First-principles data

Formula, Symmetry, Case, Method, EA [eV]
InGaS3, C2/m, "(100) surface, thickness t = 8.0 Å", r2SCAN meta-GGA, 5.1